Relaxed structures from a DFT study of interstitial Fe in InAl3As4 (P-43m)

They can include metastable forms and reference structures, such as a clean host or a free molecule. Learned potentials proposed many of the starting structures, and made any amorphous part.

A periodic cell (Al18As24FeIn6, atomic moments summing to 2.1 μB), relaxed in r2SCAN with forces of up to 0.25 eV/Å left:
49
Lattice="-5.7807 -5.7807 5.7807 -5.7807 5.7807 5.7807 -5.7807 0 -11.5614" pbc="T T T"
As -7.29 -1.458 -10.043
As -10.066 -1.461 -7.269
Fe -7.36 -1.425 -7.299
As -7.288 1.569 -7.267
In -11.554 -5.727 -5.751
In -11.546 0.059 -5.754
Al -8.66 2.952 -5.754
Al -8.684 -2.848 -5.738
In -5.733 0.106 -5.726
As -13.056 -1.446 -4.256
As -10.039 1.567 -4.253
As -10.055 -4.224 -4.241
As -7.282 -1.441 -4.248
Al -11.555 -2.831 -2.863
Al -5.76 -2.825 -2.879
Al -14.455 0.052 -2.875
Al -8.661 0.068 -2.867
Al -2.877 0.053 -2.86
Al -11.545 2.941 -2.874
As -7.26 -4.207 -1.489
As -4.261 -1.452 -1.48
As -15.833 -1.448 -1.477
As -10.042 -1.443 -1.485
As -13.073 1.552 -1.487
As -7.284 1.577 -1.478
As -10.032 4.338 -1.486
Al -8.649 -2.822 0.011
In -5.779 0.049 0.01
In -11.549 0.062 0.02
Al -8.663 2.958 0.033
As -10.027 -4.19 1.546
As -13.058 -1.44 1.532
As -7.276 -1.448 1.528
As -10.044 1.562 1.524
As -4.29 1.572 1.513
As -7.271 4.335 1.536
Al -11.558 -2.819 2.923
Al -5.775 -2.845 2.911
Al -14.433 0.069 2.918
Al -8.661 0.059 2.91
Al -2.919 0.083 2.884
Al -5.779 2.948 2.928
As -7.283 -4.223 4.301
As -10.039 -1.446 4.299
As -7.282 1.555 4.303
Al -8.657 -2.831 5.805
In -11.553 0.05 5.799
Al -8.67 2.932 5.81
As -10.057 1.554 7.307

A periodic cell (Al18As24FeIn6, charge -1, atomic moments summing to 1.7 μB), relaxed in r2SCAN with forces of up to 0.16 eV/Å left:
49
Lattice="-5.7807 -5.7807 5.7807 -5.7807 5.7807 5.7807 -5.7807 0 -11.5614" pbc="T T T"
As -7.328 -1.541 -9.991
Al -8.69 0.021 -8.637
As -7.307 1.55 -7.278
As -10.05 4.233 -7.287
As -10.029 -1.507 -7.233
In -11.57 -0.031 -5.751
In -5.824 0.01 -5.822
Al -8.688 2.867 -5.722
Al -8.732 -2.943 -5.646
As -10.295 -4.515 -4.368
As -13.085 -1.492 -4.226
As -7.249 -1.45 -4.175
As -10.089 1.49 -4.237
Fe -9.051 -2.957 -3.253
Al -11.511 -2.902 -2.913
Al -5.783 -2.883 -2.854
Al -2.937 0.013 -2.866
Al -8.669 0.032 -2.836
Al -11.566 2.872 -2.835
Al -5.804 2.893 -2.848
As -7.353 -4.227 -1.476
As -4.266 -1.514 -1.454
As -13.122 1.53 -1.46
As -10.048 4.273 -1.48
As -10.007 -1.473 -1.422
As -7.296 1.539 -1.44
In -11.633 0.005 0.017
In -5.811 -0.02 0.012
Al -8.692 -2.873 0.1
Al -8.704 2.892 0.054
As -10.117 -4.292 1.531
As -10.09 1.484 1.538
As -4.303 1.489 1.51
As -13.094 -1.511 1.553
As -7.286 -1.485 1.58
As -7.319 4.283 1.554
Al -5.766 -2.857 2.946
Al -8.681 0.02 2.941
Al -14.499 0.055 2.87
Al -5.793 2.873 2.901
As -7.347 -4.23 4.275
As -10.07 -1.491 4.307
As -7.292 1.513 4.324
In -5.977 5.616 5.628
Al -8.696 -2.861 5.838
In -11.611 -0.01 5.797
Al -8.695 2.872 5.841
As -10.108 1.497 7.317
Al -8.697 0.019 8.697

A periodic cell (Al18As24FeIn6, charge +3, atomic moments summing to 4.2 μB), relaxed in r2SCAN:
49
Lattice="-5.7807 -5.7807 5.7807 -5.7807 5.7807 5.7807 -5.7807 0 -11.5614" pbc="T T T"
In -5.779 -0.019 -11.367
As -7.325 -1.542 -9.983
Al -8.673 0.013 -8.617
As -7.291 1.528 -7.264
As -10.032 -1.502 -7.239
In -5.81 -0.001 -5.753
Al -8.655 -2.89 -5.745
In -11.522 0.011 -5.746
Al -8.601 2.858 -5.682
As -13.015 -1.517 -4.262
As -10.032 -4.255 -4.228
As -7.295 -1.495 -4.249
As -10.054 1.521 -4.242
Al -5.797 -2.884 -2.888
Al -14.317 -0.002 -2.858
Al -8.667 0.004 -2.863
Al -3.016 -0.004 -2.866
Al -5.793 2.881 -2.883
Al -11.538 -2.885 -2.833
Al -11.542 2.883 -2.843
As -7.305 -4.256 -1.494
As -10.034 -1.499 -1.476
As -4.314 -1.522 -1.459
As -13.04 1.515 -1.45
As -7.281 1.522 -1.482
As -10.066 4.307 -1.475
Al -8.678 -2.89 0.027
In -11.519 -0.001 0.023
In -5.81 0.01 0.016
Al -8.728 2.857 -0.035
As -10.074 -4.268 1.509
As -13.045 -1.468 1.534
As -7.301 -1.496 1.515
As -10.044 1.528 1.544
As -4.265 1.472 1.515
As -7.257 4.304 1.567
Al -5.78 -2.771 2.921
Al -14.45 -0.008 2.918
Al -8.663 0.013 2.896
Al -5.778 2.784 2.92
As -7.261 -4.311 4.281
As -10.01 -1.547 4.26
As -7.292 1.474 4.327
In -11.554 -0.02 5.639
Al -8.633 2.932 5.757
Al -8.701 -2.848 5.87
As -10.076 1.472 7.341
Fe -11.549 0.02 8.702
As -10.075 -1.48 10.053

A periodic cell (Al18As24FeIn6, charge +2, atomic moments summing to 3.6 μB), relaxed in r2SCAN:
49
Lattice="-5.7807 -5.7807 5.7807 -5.7807 5.7807 5.7807 -5.7807 0 -11.5614" pbc="T T T"
As -7.287 -1.496 -9.998
Fe -5.896 0.025 -8.603
As -10.036 4.246 -7.255
As -10.094 -1.515 -7.217
As -7.293 1.504 -7.216
Al -8.655 -2.862 -5.761
In -11.594 -0.001 -5.726
Al -8.711 2.938 -5.657
In -5.765 -0.036 -5.592
As -10.052 -4.299 -4.21
As -13.09 -1.5 -4.222
As -7.319 -1.536 -4.186
As -10.066 1.481 -4.228
Al -11.558 -2.817 -2.85
Al -5.775 -2.899 -2.817
Al -14.458 0.012 -2.845
Al -8.675 0.012 -2.818
Al -2.892 -0.003 -2.833
Al -11.562 2.824 -2.817
Al -5.776 2.895 -2.82
As -7.291 1.519 -1.451
As -10.047 4.292 -1.467
As -7.273 -4.269 -1.427
As -10.046 -1.502 -1.447
As -4.29 -1.479 -1.448
As -13.079 1.488 -1.434
Al -8.666 -2.886 0.057
In -11.533 0.01 0.051
In -5.81 -0.003 0.061
Al -8.632 2.869 0.101
As -13.031 -1.499 1.55
As -4.306 1.517 1.549
As -10.042 -4.256 1.577
As -7.306 -1.494 1.563
As -10.062 1.518 1.564
As -7.28 4.301 1.562
Al -5.805 -2.88 2.929
Al -14.369 0.007 2.947
Al -8.683 0.004 2.948
Al -3.002 0.003 2.946
Al -5.808 2.886 2.941
As -7.315 -4.251 4.32
As -10.053 -1.503 4.332
As -7.293 1.508 4.333
Al -8.69 -2.884 5.842
In -11.544 -0.003 5.833
Al -8.736 2.853 5.783
As -10.063 1.52 7.353
In -11.555 0.011 11.485

A periodic cell (Al18As24FeIn6, charge +1, atomic moments summing to 2.9 μB), relaxed in r2SCAN:
49
Lattice="-5.7807 -5.7807 5.7807 -5.7807 5.7807 5.7807 -5.7807 0 -11.5614" pbc="T T T"
Al -8.676 -0.018 -8.651
As -7.27 1.478 -7.232
In -5.659 -0.17 -5.927
Al -8.671 -2.89 -5.784
Al -8.714 2.936 -5.796
As -10.054 -4.284 -4.28
As -13.057 -1.524 -4.257
As -7.262 -1.485 -4.286
As -10.049 1.466 -4.296
Fe -7.164 1.45 -4.32
As -4.351 1.473 -4.285
As -13.054 4.279 -4.269
Al -11.557 -2.909 -2.88
Al -5.772 -2.89 -2.87
Al -14.437 0.002 -2.895
Al -2.913 -0.016 -2.881
Al -11.567 2.86 -2.917
Al -8.696 -0.031 -2.846
As -9.956 4.178 -1.593
As -7.287 -4.284 -1.495
As -10.054 -1.537 -1.494
As -4.255 -1.535 -1.493
As -13.054 1.5 -1.499
As -7.248 1.47 -1.484
Al -8.684 -2.91 0.018
In -5.745 -0.057 0.024
In -11.525 0.009 -0.019
Al -8.638 2.861 0.024
As -13.032 -1.503 1.491
As -7.296 -1.525 1.514
As -10.05 1.5 1.516
As -4.271 1.491 1.519
As -7.285 4.278 1.507
Al -5.786 -2.917 2.886
Al -14.424 0.013 2.868
Al -8.649 0.007 2.897
Al -5.785 2.877 2.889
Al -11.529 -2.824 2.975
As -7.296 -4.291 4.271
As -10.009 -1.488 4.315
As -4.274 -1.538 4.264
As -7.267 1.497 4.292
Al -8.653 -2.917 5.803
In -5.779 -0.055 5.759
In -11.555 -0.001 5.791
Al -8.653 2.875 5.797
In -5.783 5.775 5.772
As -10.047 1.497 7.288
As -10.062 -1.495 10.033

A periodic cell (Al18As24FeIn6, charge +1, atomic moments summing to 2.9 μB), relaxed in r2SCAN with forces of up to 0.18 eV/Å left:
49
Lattice="-5.7807 -5.7807 5.7807 -5.7807 5.7807 5.7807 -5.7807 0 -11.5614" pbc="T T T"
As -7.235 -1.465 -10.07
Al -8.625 0.018 -8.67
As -9.989 -1.493 -7.278
As -7.227 1.514 -7.288
Al -8.618 -2.891 -5.786
In -11.525 -0.019 -5.778
In -5.718 0.021 -5.791
Al -8.602 2.905 -5.785
As -9.994 -4.266 -4.271
As -13.018 -1.504 -4.267
As -7.172 -1.543 -4.317
As -9.993 1.501 -4.283
Al -8.58 -0.107 -2.985
Al -11.512 -2.882 -2.899
Al -14.39 -0.001 -2.893
Al -11.538 2.935 -2.928
Al -2.845 0.036 -2.848
Fe -9.854 1.534 -1.558
As -7.229 -4.266 -1.476
As -15.768 -1.496 -1.492
As -9.985 -1.506 -1.506
As -4.227 -1.492 -1.492
As -12.992 1.512 -1.509
As -7.286 1.515 -1.483
As -9.971 4.281 -1.492
Al -8.61 -2.883 0.036
In -17.273 0.018 -0.006
In -11.541 -0.04 0.044
In -5.755 -0.013 0.02
Al -8.563 3.016 0.139
As -10.015 -4.271 1.522
As -13.025 -1.508 1.531
As -7.229 -1.51 1.534
As -9.979 1.518 1.51
As -4.239 1.509 1.503
As -7.171 4.352 1.581
Al -11.516 -2.879 2.909
Al -5.717 -2.886 2.912
Al -14.382 0.029 2.896
Al -8.604 -0.009 2.908
Al -11.496 2.886 2.917
Al -5.707 2.885 2.923
As -7.228 -4.254 4.3
As -10.008 -1.502 4.291
As -7.233 1.514 4.292
Al -8.624 -2.886 5.796
In -11.475 0.03 5.791
Al -8.617 2.903 5.793
As -9.985 1.526 7.307

A periodic cell (Al18As24FeIn6, atomic moments summing to 2.1 μB), relaxed in r2SCAN with forces of up to 0.12 eV/Å left:
49
Lattice="-5.7807 -5.7807 5.7807 -5.7807 5.7807 5.7807 -5.7807 0 -11.5614" pbc="T T T"
As -7.269 -1.494 -10.013
Al -8.658 0.006 -8.627
As -10.037 -1.503 -7.249
As -7.28 1.518 -7.242
In -5.723 -0.045 -5.787
Al -8.669 2.916 -5.751
In -11.546 -5.773 -5.736
Al -8.653 -2.878 -5.743
In -11.532 -0.003 -5.739
As -10.045 -4.26 -4.237
As -13.051 -1.493 -4.229
As -7.281 -1.497 -4.221
As -10.045 1.516 -4.227
Fe -7.261 1.522 -4.214
Al -11.55 -2.882 -2.846
Al -5.769 -2.88 -2.839
Al -14.433 0.013 -2.847
Al -8.673 -0.002 -2.824
Al -2.887 0.01 -2.839
Al -11.553 2.898 -2.847
As -15.827 -1.491 -1.47
As -10.045 -1.506 -1.457
As -4.255 -1.508 -1.457
As -13.047 1.512 -1.457
As -10.014 4.268 -1.481
As -7.278 -4.26 -1.449
As -7.272 1.519 -1.443
In -11.54 0.003 0.044
In -5.759 -0.004 0.039
Al -8.665 -2.878 0.056
Al -8.657 2.896 0.06
As -4.265 1.513 1.549
As -10.057 -4.263 1.559
As -13.053 -1.486 1.56
As -7.271 -1.494 1.555
As -10.047 1.512 1.559
As -7.277 4.291 1.554
Al -5.771 -2.885 2.937
Al -14.434 0.028 2.928
Al -8.65 0.015 2.939
Al -5.772 2.897 2.933
Al -11.533 -2.853 2.97
As -7.274 -4.268 4.327
As -10.033 -1.48 4.341
As -7.263 1.511 4.328
Al -8.653 -2.885 5.834
In -11.555 0.016 5.833
Al -8.651 2.893 5.83
As -10.043 1.516 7.334

A periodic cell (Al18As24FeIn6, charge -1, atomic moments summing to 1.6 μB), relaxed in r2SCAN with forces of up to 0.15 eV/Å left:
49
Lattice="-5.7807 -5.7807 5.7807 -5.7807 5.7807 5.7807 -5.7807 0 -11.5614" pbc="T T T"
As -7.248 1.52 -7.364
Al -8.65 -2.835 -5.861
In -11.528 -5.709 -5.777
In -11.53 0.057 -5.78
In -5.754 0.078 -5.794
Al -8.633 2.884 -5.843
As -7.243 -1.522 -4.353
As -9.937 -4.235 -4.284
As -9.977 1.501 -4.281
As -13.031 4.307 -4.306
Al -11.502 -2.789 -2.913
Al -5.769 -2.831 -2.899
Al -2.875 0.032 -2.922
Al -11.505 2.91 -2.946
Al -8.694 -0.113 -2.821
Fe -8.931 -2.509 -2.583
As -7.28 -4.28 -1.597
As -7.277 1.523 -1.556
As -13.064 1.568 -1.585
As -15.813 -1.463 -1.519
As -4.269 -1.444 -1.509
As -10.067 4.297 -1.504
As -10.4 -1.358 -1.301
Al -8.658 -2.73 -0.13
In -5.784 0.064 -0.015
Al -8.62 2.934 -0.05
In -11.71 0.253 0.187
As -9.966 -4.221 1.443
As -13.06 -1.533 1.482
As -7.267 -1.462 1.477
As -4.242 1.547 1.479
As -9.976 1.601 1.529
As -7.253 4.318 1.477
Al -11.516 -2.893 2.84
Al -5.769 -2.852 2.853
Al -14.427 -0.057 2.866
Al -8.639 0.025 2.872
Al -2.868 0.017 2.861
Al -5.748 2.93 2.867
As -7.264 -4.241 4.244
As -10.05 -1.471 4.237
As -4.287 -1.454 4.238
As -7.256 1.544 4.254
Al -8.657 -2.85 5.735
Al -8.643 2.936 5.742
In -11.54 0.057 5.756
As -7.268 -1.478 7.23
As -10.02 1.553 7.259
Al -8.639 0.008 8.633

A periodic cell (Al18As24FeIn6, atomic moments summing to 2.1 μB), relaxed in r2SCAN with forces of up to 0.11 eV/Å left:
49
Lattice="-5.7807 -5.7807 5.7807 -5.7807 5.7807 5.7807 -5.7807 0 -11.5614" pbc="T T T"
As -7.319 1.503 -7.283
In -5.663 0.078 -5.87
Al -8.696 2.874 -5.771
Al -8.65 -2.873 -5.746
As -7.287 -1.316 -4.403
As -10.111 1.522 -4.271
As -10.074 -4.268 -4.236
Fe -8.309 -2.911 -2.954
Al -11.63 -2.882 -2.895
Al -5.887 -2.892 -2.901
Al -14.457 0.009 -2.871
Al -2.905 0.002 -2.886
Al -8.674 0.055 -2.911
Al -11.622 2.883 -2.889
Al -5.82 2.881 -2.881
As -10.056 -1.525 -1.544
As -4.304 -1.523 -1.54
As -13.079 1.493 -1.47
As -7.302 1.509 -1.473
As -10.068 4.227 -1.532
Al -8.65 -2.904 -0.014
In -11.544 0.005 0.025
In -5.768 -0.011 -0.015
Al -8.686 2.892 0.02
As -10.054 -4.242 1.526
As -13.071 -1.523 1.482
As -7.292 -1.494 1.484
As -1.53 -1.493 1.5
As -10.076 1.524 1.535
As -4.289 1.504 1.508
As -7.296 4.278 1.518
Al -5.808 -2.88 2.887
Al -14.435 -0.054 2.902
Al -8.677 0.005 2.878
Al -2.919 -0.009 2.898
Al -5.803 2.877 2.896
As -7.294 -4.277 4.278
As -10.047 -1.531 4.25
As -4.291 -1.527 4.278
As -7.297 1.493 4.284
As -4.279 4.261 4.27
As -13.079 1.339 4.399
Al -8.681 -2.902 5.782
In -5.781 -0.013 5.773
Al -8.685 2.903 5.761
In -5.784 5.765 5.763
In -11.451 -0.071 5.858
As -7.317 -1.488 7.274
As -10.04 1.535 7.312

A periodic cell (Al18As24FeIn6, charge +1, atomic moments summing to 2.9 μB), relaxed in r2SCAN:
49
Lattice="-5.7807 -5.7807 5.7807 -5.7807 5.7807 5.7807 -5.7807 0 -11.5614" pbc="T T T"
As -7.311 1.509 -7.278
In -5.7 0.056 -5.87
Al -8.673 -2.874 -5.78
Al -8.688 2.889 -5.77
As -10.131 -4.327 -4.307
As -7.229 -1.433 -4.338
As -10.079 1.505 -4.286
Al -11.619 -2.903 -2.914
Fe -8.655 -2.902 -2.9
Al -5.783 -2.874 -2.895
Al -14.453 0.006 -2.886
Al -2.898 -0.003 -2.891
Al -8.656 0.051 -2.909
Al -11.574 2.884 -2.895
Al -5.795 2.889 -2.876
As -10.069 -1.483 -1.487
As -4.278 -1.508 -1.506
As -13.08 1.512 -1.5
As -7.279 1.505 -1.486
As -10.047 4.242 -1.517
As -7.26 -4.329 -1.431
In -11.611 0.041 0.044
In -5.767 -0.005 -0.001
Al -8.668 2.884 0.009
Al -8.651 -2.898 0.062
As -10.07 -4.273 1.522
As -13.07 -1.516 1.505
As -7.273 -1.484 1.516
As -1.513 -1.504 1.514
As -10.059 1.506 1.515
As -4.278 1.501 1.504
As -7.293 4.277 1.507
Al -5.784 -2.887 2.896
Al -14.454 -0.031 2.891
Al -8.667 0.008 2.896
Al -2.903 -0.001 2.892
Al -5.787 2.876 2.883
As -7.299 -4.269 4.266
As -10.035 -1.526 4.257
As -4.281 -1.506 4.28
As -7.29 1.51 4.28
As -4.261 4.254 4.253
In -5.84 5.703 5.692
Al -8.671 -2.901 5.789
In -11.467 -0.071 5.838
In -5.789 -0.002 5.766
Al -8.672 2.892 5.778
As -7.299 -1.487 7.274
As -10.047 1.523 7.3

A periodic cell (Al18As24FeIn6, charge +1, atomic moments summing to 2.8 μB), relaxed in r2SCAN:
49
Lattice="-5.7807 -5.7807 5.7807 -5.7807 5.7807 5.7807 -5.7807 0 -11.5614" pbc="T T T"
As -7.308 1.5 -7.284
In -5.67 0.051 -5.898
Al -8.671 -2.895 -5.818
Al -8.672 2.881 -5.77
As -10.192 -4.336 -4.33
As -7.23 -1.369 -4.33
As -10.075 1.509 -4.287
Fe -8.3 -3.254 -3.269
Al -11.625 -2.901 -2.913
Al -2.886 0 -2.896
Al -8.658 0.061 -2.904
Al -11.576 2.882 -2.909
Al -5.794 2.883 -2.89
As -9.986 -1.577 -1.576
As -4.253 -1.515 -1.511
As -13.049 1.486 -1.506
As -7.276 1.509 -1.486
As -10.027 4.229 -1.535
As -7.229 -4.336 -1.378
In -11.521 -0.033 -0.039
In -5.767 -0.024 -0.018
Al -8.653 2.883 0.013
Al -8.646 -2.899 0.057
As -10.062 -4.276 1.517
As -13.044 -1.505 1.48
As -7.271 -1.489 1.515
As -1.518 -1.514 1.505
As -10.051 1.485 1.488
As -4.279 1.488 1.486
As -7.285 4.267 1.515
Al -5.785 -2.9 2.885
Al -14.444 -0.035 2.881
Al -8.653 0.01 2.892
Al -2.897 0 2.877
Al -11.524 2.887 2.886
Al -5.78 2.859 2.877
As -10.015 -1.545 4.24
As -4.237 4.233 4.232
As -7.284 -4.282 4.268
As -4.271 -1.514 4.256
As -7.274 1.496 4.282
In -5.829 5.655 5.666
Al -8.659 -2.913 5.785
In -11.447 -0.119 5.831
In -5.768 -0.02 5.766
Al -8.665 2.873 5.777
As -7.297 -1.491 7.267
As -10.053 1.507 7.288
Al -8.665 0.009 8.66

A periodic cell (Al36As48FeIn12, charge +2, atomic moments summing to 3.5 μB), relaxed in r2SCAN with forces of up to 0.17 eV/Å left:
97
Lattice="5.7807 11.5614 5.7807 5.7807 5.7807 -11.5614 -5.7807 11.5614 -5.7807" pbc="T T T"
As 1.483 15.853 -13.086
Al 2.892 14.466 -11.658
In -0.012 17.357 -11.574
Al 2.903 20.232 -11.553
As 4.285 10.046 -10.076
As 1.476 13.039 -10.093
As -1.52 15.852 -10.078
As 4.334 15.859 -10.1
As 1.498 18.849 -10.065
As 4.283 21.625 -10.062
Al 5.776 8.657 -8.676
Al 2.898 11.474 -8.655
Fe 2.868 14.446 -8.684
Al 5.855 14.45 -8.677
Al -0.09 14.455 -8.676
Al 2.895 17.392 -8.684
Al 0.011 20.237 -8.665
Al 5.778 20.23 -8.686
Al 2.896 23.112 -8.67
Al 5.784 26.008 -8.696
As 4.261 7.287 -7.303
As 1.483 10.04 -7.275
As 7.291 10.039 -7.296
As 4.304 13.021 -7.257
As -1.524 13.055 -7.284
As 7.295 15.837 -7.271
As 4.279 18.855 -7.288
As 1.504 21.625 -7.283
As 7.304 21.601 -7.297
As 4.263 24.655 -7.301
As 1.477 15.856 -7.237
In 5.695 23.04 -5.879
Al 2.89 8.657 -5.786
In -0.011 11.557 -5.777
Al -2.906 14.449 -5.785
Al 8.692 14.445 -5.785
In 5.786 17.349 -5.784
Al 2.884 20.233 -5.789
Al 8.672 20.21 -5.78
In 5.877 11.506 -5.7
Al 2.893 14.434 -5.688
In -0.083 17.443 -5.693
As 1.509 7.284 -4.278
As -1.509 10.046 -4.284
As 4.276 10.046 -4.283
As 1.496 13.041 -4.252
As -4.275 13.065 -4.276
As 7.311 13.091 -4.254
As -1.508 15.818 -4.278
As 4.297 15.84 -4.269
As 10.062 15.837 -4.286
As 7.292 18.839 -4.273
As 1.535 18.851 -4.256
As 4.273 21.607 -4.266
Al 2.871 5.769 -2.891
Al -0.001 8.666 -2.909
Al 2.907 11.549 -2.883
Al -2.89 11.551 -2.912
Al 5.782 14.445 -2.871
Al 0.009 14.457 -2.885
Al -2.88 17.333 -2.881
Al 2.894 17.318 -2.876
Al 8.671 17.323 -2.895
Al 0.006 20.237 -2.884
Al 5.782 20.208 -2.894
Al 2.874 23.114 -2.897
As 1.498 4.266 -1.511
As -1.501 7.275 -1.526
As 4.257 7.296 -1.532
As 1.511 10.034 -1.515
As -1.528 13.075 -1.528
As 4.265 13.067 -1.507
As 1.502 15.829 -1.496
As 7.282 15.837 -1.503
As -1.502 18.847 -1.52
As 4.267 18.844 -1.516
As 1.507 21.617 -1.502
In 0.092 11.657 -0.09
In 0.007 5.779 -0.01
Al 2.896 8.674 0.009
In 5.779 11.568 -0.002
Al 8.65 14.446 0.003
Al 2.9 14.456 0.003
In 0.002 17.349 -0.007
In 5.777 17.346 -0.005
Al 2.889 20.224 -0.008
As 1.524 7.266 1.499
As 4.289 10.048 1.497
As 1.529 13.068 1.528
As 7.284 13.065 1.509
As 4.283 15.838 1.502
As 1.51 18.845 1.501
Al 2.907 11.537 2.89
Al 5.774 14.444 2.887
Al 2.888 17.334 2.87
As 4.266 13.063 4.265
In 5.779 11.565 5.772

A periodic cell (Al36As48FeIn12, atomic moments summing to 2.1 μB), relaxed in r2SCAN with forces of up to 0.14 eV/Å left:
97
Lattice="5.7807 11.5614 5.7807 5.7807 5.7807 -11.5614 -5.7807 11.5614 -5.7807" pbc="T T T"
As 1.34 18.831 -15.853
Al 0.025 14.463 -14.447
As 1.542 15.869 -13.098
As 4.274 24.665 -13.046
As 4.287 18.843 -12.907
Al 2.891 8.671 -11.557
In 0.011 11.575 -11.574
Al -2.879 14.461 -11.556
Al 2.892 14.461 -11.582
In 0.021 17.349 -11.586
Al 2.886 20.245 -11.481
As 4.257 10.086 -10.069
As 1.517 13.077 -10.068
As 7.261 13.096 -10.054
As 4.283 15.841 -10.072
As -1.491 15.856 -10.067
As 1.481 18.852 -10.027
As 4.287 21.651 -10.032
Al 2.892 5.78 -8.667
Al 0.006 8.669 -8.672
Al 5.707 8.679 -8.668
Al 2.877 11.563 -8.675
Al 8.672 11.635 -8.668
Al 0 14.448 -8.7
Al 5.765 14.461 -8.665
Al 2.906 17.346 -8.687
Al 8.67 17.342 -8.667
Al 5.782 20.234 -8.669
Al 2.896 23.136 -8.654
As 4.245 7.293 -7.266
As 7.328 10.019 -7.327
As 1.502 10.055 -7.285
As -1.493 13.066 -7.32
As 4.278 13.057 -7.294
As 1.543 15.803 -7.323
As 7.282 15.839 -7.283
As 4.27 18.855 -7.291
As 1.505 21.626 -7.279
As 7.292 21.615 -7.291
As 4.28 24.652 -7.29
In 0.094 17.373 -5.872
Al 2.876 8.671 -5.768
In -0.005 11.575 -5.785
In 5.803 11.552 -5.804
Al 2.911 14.438 -5.776
Al 8.664 14.463 -5.761
In 5.785 17.354 -5.784
Al 2.899 20.242 -5.779
Al -2.833 14.4 -5.745
As 1.509 7.272 -4.271
As -1.485 10.035 -4.298
As 4.291 10.06 -4.297
As 1.526 13.058 -4.287
As 7.287 13.06 -4.274
As 4.287 15.836 -4.285
As 10.061 15.838 -4.268
As -1.481 16.003 -4.295
As 1.525 18.846 -4.275
As 7.293 18.849 -4.271
As 4.298 21.622 -4.291
Fe -2.525 14.069 -3.271
Al 0.022 2.9 -2.886
Al 2.889 5.761 -2.883
Al -0.004 8.647 -2.902
Al 5.769 8.684 -2.88
Al -2.831 11.593 -2.949
Al 2.909 11.56 -2.907
Al -0.037 14.403 -2.944
Al 5.783 14.449 -2.892
Al 2.886 17.312 -2.889
Al 0.002 20.224 -2.906
Al 2.909 23.12 -2.91
As 1.54 4.246 -1.477
As -1.506 7.282 -1.508
As 4.267 7.288 -1.51
As 1.54 10.02 -1.54
As 4.27 13.072 -1.515
As 1.476 15.807 -1.536
As 7.291 15.833 -1.508
As 4.273 18.838 -1.526
As 1.54 21.587 -1.537
In 0.021 5.772 -0.012
Al 2.903 8.662 0.013
In 0.096 11.49 0.019
In 5.784 11.578 -0.001
Al 2.886 14.46 -0.015
In 0.008 17.335 -0.021
In 5.781 17.342 -0.009
Al 2.905 20.208 0
As 4.282 10.067 1.503
As 1.519 13.077 1.509
As 7.299 13.073 1.506
As 4.283 15.831 1.498
As 1.508 18.84 1.503
Al 2.899 17.334 2.883
As 4.271 13.082 4.259
In 5.747 11.483 5.689

A periodic cell (Al36As48FeIn12, charge -1, atomic moments summing to 1.7 μB), relaxed in r2SCAN with forces of up to 0.17 eV/Å left:
97
Lattice="5.7807 11.5614 5.7807 5.7807 5.7807 -11.5614 -5.7807 11.5614 -5.7807" pbc="T T T"
As 1.358 18.833 -15.812
Al 0.037 14.466 -14.451
As 1.565 15.871 -13.122
As 4.281 24.658 -13.051
As 4.24 18.835 -12.916
Al 2.908 8.665 -11.563
In 0.025 11.564 -11.585
Al -2.873 14.455 -11.556
Al 2.897 14.464 -11.593
In 0.039 17.337 -11.598
Al 2.894 20.242 -11.477
As 4.261 10.087 -10.072
As 1.525 13.075 -10.08
As 7.271 13.088 -10.057
As -1.48 15.848 -10.074
As 4.29 15.841 -10.084
As 1.483 18.843 -10.025
As 4.293 21.656 -10.03
Al 2.903 5.778 -8.671
Al 0.018 8.665 -8.675
Al 5.713 8.677 -8.672
Al 2.88 11.559 -8.681
Al 0.003 14.433 -8.704
Al 5.772 14.46 -8.678
Al 2.91 17.335 -8.695
Al 5.79 20.229 -8.683
Al 2.904 23.139 -8.654
As 4.25 7.285 -7.264
As 7.339 10.001 -7.33
As 1.506 10.056 -7.285
As -1.493 13.061 -7.323
As 4.289 13.053 -7.304
As 1.554 15.789 -7.329
As 7.291 15.838 -7.29
As 4.278 18.85 -7.303
As 1.51 21.622 -7.288
As 7.306 21.605 -7.302
As 4.291 24.65 -7.29
In 0.097 17.357 -5.876
In 0.015 5.779 -5.796
Al 2.881 8.665 -5.771
In 5.825 11.54 -5.826
In -0.009 11.58 -5.778
Al 2.92 14.423 -5.78
Al 8.68 14.465 -5.765
In 5.79 17.352 -5.791
Al 2.908 20.238 -5.788
Al -2.795 14.402 -5.7
As 1.528 7.259 -4.268
As -1.468 10.002 -4.314
As 4.304 10.058 -4.307
As 1.532 13.057 -4.286
As 7.296 13.058 -4.284
As 4.289 15.833 -4.29
As 10.075 15.844 -4.274
As -1.468 16.024 -4.309
As 1.531 18.846 -4.287
As 7.302 18.845 -4.279
As 4.307 21.613 -4.299
Fe -2.491 14.059 -3.294
Al -2.79 11.593 -2.988
Al -0.084 14.397 -2.977
Al 0.032 2.9 -2.88
Al 2.902 5.743 -2.876
Al 0.01 8.635 -2.909
Al 5.77 8.675 -2.885
Al 2.92 11.554 -2.922
Al 5.789 14.442 -2.901
Al 2.879 17.301 -2.897
Al 0.01 20.219 -2.907
Al 2.922 23.112 -2.917
As 1.464 15.788 -1.556
As 1.56 4.228 -1.464
As -1.496 7.276 -1.513
As 4.272 7.288 -1.51
As 1.543 10.027 -1.545
As 4.274 13.071 -1.519
As 7.298 15.825 -1.516
As 4.28 18.822 -1.541
As 1.547 21.588 -1.538
In 0.011 23.07 -0.063
In 0.032 5.764 -0.016
Al 2.903 8.66 0.008
In 0.072 11.517 -0.017
In 5.789 11.573 -0.006
Al 2.884 14.464 -0.023
In 0.014 17.326 -0.031
Al 2.915 20.193 -0.012
As 4.288 10.059 1.499
As 1.526 13.068 1.497
As 7.301 13.068 1.505
As 4.296 15.827 1.489
As 1.513 18.834 1.494
Al 2.9 5.827 2.889
Al 2.9 11.561 2.887
Al 2.91 17.33 2.873
As 4.287 13.07 4.258
